{"compound": "a single Cu adatom on Mo(110) with Ru in a quarter of its top layer", "method": "r²SCAN+rVV10", "remark": "the added element's arrangement is assumed", "d_min(adatom–Mo) at the saddle point of the lowest-energy hopping path [Å]": 2.46, "perpendicular height at the transition state for the most favourable hop, referenced to the clean surface's highest atom [Å]": 1.98, "Bader charge at the saddle point of the lowest-barrier hop [e]": -0.21, "absolute Hirshfeld spin moment of the adatom at the saddle point of the easiest hop [μB]": 0.00}
{"compound": "amorphous HfO2 with 6.7 OH per nm²", "system": "diethyl sulfide adsorbed, 1.19 nm² cell, gas at 10 Pa", "method": "transition-state theory on r²SCAN+rVV10", "remark": "not checked against measurements; one patch of a glass that a learned potential made", "log10 of the equilibrium fractional coverage by the intact molecule at 250 °C, ignoring reactions": -2.0}
{"compound": "Si", "space_group": "Fd-3m", "system": "interstitial K at the 90° Shockley partial, Burgers vector 1/6⟨112⟩, line along ⟨110⟩, glide plane (111), core structure: glide set, with the double-period reconstruction, one defect per 15.4 Å of line", "method": "r2SCAN", "remark": "this method missed its lab check", "E_b to the dislocation (E_b > 0 attractive), E_F − E_VBM = 0.07 eV [eV]": 2.87, "E_b to the dislocation (E_b > 0 attractive), E_F − E_VBM = 0.59 eV [eV]": 2.82}
{"compound": "W on Ga's site near the interface of amorphous HfO2 on amorphous InGa3Zn2O8", "system": "5.8 Å into the amorphous InGa3Zn2O8 from interface 1", "method": "HISS", "remark": "one site in one model; the glass itself may hold the carrier; includes a wider rearrangement of the stack; the same calculation in HSE06 missed its lab check", "ε(+3/+2) − E_VBM, a-InGa3Zn2O8 [eV]": 3.34}
{"compound": "reaction acac* → CH3C(CH)O* + CH3CO* on Al/Co-terminated CoAl(110)", "system": "acac: acetylacetonate", "method": "rev-vdW-DF2", "remark": "not checked against measurements", "Δ_rE for separately adsorbed species [eV]": -0.08}
{"compound": "substitutional fluorine impurity (F_O) in low-density (5.53 g cm⁻³) amorphous InGaZnO4", "system": "O site, original bond lengths Zn–O 1.82 Å, Ga–O 1.90 Å, In–O 2.21 and 2.49 Å, E_F at the CBM, referenced to ½F2 and ½O2", "method": "HSE06", "remark": "a learned potential made the glass; not checked against measurements; one site in one model; includes a lasting rearrangement of the glass", "charged-state formation energy (q = -1) [eV]": 0.81}
{"compound": "a free-standing (111) film of 2 cation layers cut from cubic (fluorite, Fm-3m) CeO2", "system": "bare", "method": "r²SCAN+rVV10", "remark": "not checked against measurements; the k-mesh can miss a band edge", "two-surface average ionization energy (IE) [eV]": 6.53, "electron affinity averaged over both surfaces [eV]": 4.44, "calculated energy gap (counting any surface states) [eV]": 2.09}
{"compound": "dissociation of adsorbed CH3C(C)C(C)CH2 into adsorbed CH2C(C)C(C)CH2 and H on O-precovered Ru(0001) (3.9 O atoms per nm²)", "system": "1.02 nm² surface supercell", "method": "harmonic transition-state theory on RPBE//rev-vdW-DF2", "remark": "the layer rearranges into a higher form than its reference, and a lower one may exist", "log10 of the rate constant of the forward reaction in s⁻¹ at 200 °C": 0.9, "log10 of the rate constant of the forward reaction in s⁻¹ at 300 °C": 2.9, "log10 of the rate constant of the forward reaction in s⁻¹ at 400 °C": 4.4, "log₁₀(k_−1/s⁻¹), reverse step, per site with θ = 1 for each reacting adsorbate, T = 300 °C": 7.3}
{"compound": "initially bare Ge(100), with buckled dimers (p(2×2)), after adsorbing 12.5 Br per nm²", "system": "1.28 nm² cell", "method": "r²SCAN+rVV10", "remark": "a rebuilt layer, which a real surface needn't reach", "⟨q_Bader⟩, added Br, CN_Ge = 1 [e]": -0.43, "average Br–Ge bond length of added Br bonded to 1 Ge [Å]": 2.329}
{"compound": "gas-phase ligand exchange Rh(CH2CHCHCH2)Cp + AlH3 → RhH(CH2CHCHCH2) + AlH2Cp", "method": "PBE0-D3(BJ)//ωB97X-D3(BJ)", "remark": "not checked against measurements", "Δ_rH(298 K) [kJ mol⁻¹]": 150.6}
{"compound": "interstitial H in amorphous In-Ga-Zn oxide (In:Ga:Zn = 3:2:1)", "system": "174-atom sample no. 5", "method": "DD-PBE0 + transition-state theory with r²SCAN prefactors", "remark": "a learned potential made the glass; the activation energy is too high, to judge by measurements", "activation energy for defect diffusion (charge +1, 100–400 °C) [eV]": 0.95, "log10 of the Arrhenius prefactor of the diffusivity in cm²/s for charge +1 between 100 and 400 °C": -2.1}
{"compound": "Si-N hydrolysis in Si(NHSiH3)(OSiH3)(OH)-NHSiH3 (SiON cluster model, aqueous, H3PO4-assisted)", "system": "plus 3 explicit H2O, etchant conc. 1 M, proceeding associatively", "method": "PBE0-D3(BJ)/SMD//B3LYP-D4", "remark": "this method missed its lab check; ωB97M-V's Si-N barriers are far below those from measured etch rates", "activation free energy at 25 °C (largest rise from the reactants or any earlier minimum) [kJ mol⁻¹]": 51.5, "log10 of the reaction rate per bond in 1/s from the Eyring equation at 25 °C with 1 M etchant": 3.8}
{"compound": "vacancy-compensated Mg-doped Pca2₁ Hf0.5Zr0.5O2, Mg on 3.12% of cation sites and vacancies on 1.56% of O sites", "system": "(001) film with ε_xx = ε_yy = -1% in the film plane, one quasirandom Zr16Hf15MgO63 supercell, monodomain, index 1 for the long axis, index 3 for the polarization direction relative to fluorite", "method": "r2SCAN", "remark": "not checked against measurements", "elastic constant C44 [GPa]": 87, "elastic constant C55 [GPa]": 86, "elastic constant C66 [GPa]": 127}
{"compound": "a single Al adatom on bare TiN(100)", "system": "unreacted with the surface", "method": "PBEsol", "remark": "the same calculation in r2SCAN+rVV10 missed its lab check", "energy gain on adsorption of an isolated atom, E(slab) + E(free atom) − E(adatom/slab) [eV]": 2.81}
{"compound": "a shorted capacitor of wurtzite Al0.67Sc0.33N (0001) between N-ended TiN(111) electrodes", "system": "8 cation planes thick, ordered alloy with zigzag chains of the rarer cation, rock-salt TiN strained to fit the film, abrupt single-domain model, at the interface that the polarization points toward", "method": "r²SCAN+rVV10", "remark": "not checked against measurements; the electrode is strained by up to 5.6%", "areal number density of film Al to electrode Ti contacts [per nm²]": 3.6, "length of the shortest contact between aluminum in the film and titanium in the electrode [Å]": 3.11, "average Al(film)–Ti(electrode) contact distance [Å]": 3.11, "areal number density of film Sc to electrode Ti contacts [per nm²]": 10.9, "length of the shortest contact between scandium in the film and titanium in the electrode [Å]": 3.20, "average Sc(film)–Ti(electrode) contact distance [Å]": 3.20}
{"compound": "amorphous phase of In-Ga-Zn-O with 3:1:1 cation stoichiometry", "system": "O atom (bonded to 3 In and 1 Ga at 2.10 to 2.27 Å), quenched structure 1, no defects", "method": "HSE06 on r²SCAN geometries", "remark": "such values missed their lab check; a learned potential made the glass", "nuclear quadrupole coupling constant C_Q of ¹⁷O [MHz]": -1.18}
{"compound": "breaking of the Al-O bond in a cluster model of Al2O3, Al(OH)F(H2O)-OAl(OH)2(H2O), on reaction with H3PO4 in the aqueous phase", "system": "3 additional explicit water molecules, 1 M etchant, pathway in which the metal first binds the incoming group", "method": "ωB97M-V/SMD//B3LYP-D4", "remark": "this method missed its lab check; the change with temperature is unreliable; the metal has fewer neighbors than in many solids, so may react far more easily than its film; the metal may hold too few waters; ωB97M-V's barriers on metals are below measured ones; forms with a further bridge, which can be much lower, were left out", "activation free energy at 80 °C (largest rise from the reactants or any earlier minimum) [kJ mol⁻¹]": 45.6, "log10 of the reaction rate per bond in 1/s from the Eyring equation at 80 °C with 1 M etchant": 6.1, "activation free energy at 160 °C (largest rise from the reactants or any earlier minimum) [kJ mol⁻¹]": 45.0, "log10 of the reaction rate per bond in 1/s from the Eyring equation at 160 °C with 1 M etchant": 7.5}
{"compound": "amorphous SiO2 with 4.1 OH per nm²", "system": "etch step (*O)SiF3 + HF(g) + HF(g) → *OH + HF(g) + SiF4(g) (HF breaking the last Si-O back bond, with a second HF as the proton's relay; once the site has reacted with 1 HF), at a site where one Si atom starts bonded to F at 1.56, F at 1.57, F at 1.57, O at 1.59 Å, 1.45 nm² cell", "method": "rev-vdW-DF2//r²SCAN+rVV10", "remark": "not checked against measurements; one patch of a glass that a learned potential made; one site of one small amorphous model; the surface is metastable, as it has a lower form", "E_ads of both molecules together before reaction (negative if bound) [eV]": -1.25, "overall reaction energy, separated reactants to separated products [eV]": -0.23, "reaction energy before product desorption, relative to the separated reactants [eV]": -0.99, "E_des,total (both gaseous products) [eV]": 0.76}
{"compound": "amorphous In-Ga-Zn oxide (In:Ga:Zn = 2:1:1)", "system": "O atom (bonded to 1 In, 1 Ga and 2 Zn; 2.91 Å from the defect) at an O vacancy (charge 0; the missing O was bonded to 1 Ga and 2 Zn; nearest metals Ga at 1.6 Å, Zn at 1.6 Å, Zn at 2.8 Å, Zn at 3.0 Å and Zn at 3.3 Å)", "method": "r2SCAN", "remark": "such values missed their lab check; a learned potential made the glass", "nuclear quadrupole coupling constant C_Q of ¹⁷O [MHz]": 1.86, "asymmetry η_Q of the quadrupole coupling tensor": 0.66}
{"compound": "gas-phase reaction SnCl3 → SnCl2 + Cl", "method": "ωB97M(2)//PBE0-D3(BJ)", "bond dissociation enthalpy at 298 K [kJ mol⁻¹]": 176.7}
{"compound": "gaseous AsH2", "system": "name: arsenic dihydride", "method": "ωB97M-V//ωB97X-D3(BJ)", "remark": "not checked against measurements", "vertical IE [eV]": 9.30, "vertical EA [eV]": 1.17, "AEA [eV]": 1.19, "anion VDE [eV]": 1.18}
{"compound": "excess chlorine atom in a-Ta4N5", "system": "average over simulation cells, zero-point energy not included", "method": "RPBE on rescaled r²SCAN geometries", "remark": "not checked against measurements; a most stable site has a host atom moved to another place, and a lower one may have been missed; the glass itself settled at a site, which makes this unsure; an unconverged hop may be higher; leaves out a cell with no converged saddle; for H in metallic glasses such barriers are mostly above the measured ones; a learned potential made the glass", "E_a for diffusion [eV]": 3.26}
{"compound": "Al(CH3CH(CH2)CH3) adsorbed on Al/Sc-terminated Al3Sc(111) precovered with 13.8 Al per nm²", "system": "1.16 nm² surface supercell", "method": "rev-vdW-DF2", "remark": "this method missed its lab check on clean surfaces", "reaction energy of formation from solid aluminum, gaseous CH4 and gaseous H2 [eV]": 2.10, "coverage-induced change in adsorption energy from the clean surface (positive if weaker) [eV]": 0.28}
{"compound": "zinc-blende GaP", "space_group": "F-43m", "system": "Tc on Ga's site, net spin 1 μB at charge +1 and 0 μB at charge 0", "method": "HSE06", "(+/0) thermodynamic transition level above the valence band edge [eV]": 0.24, "(+/0) thermodynamic transition level below the conduction band edge [eV]": 2.02}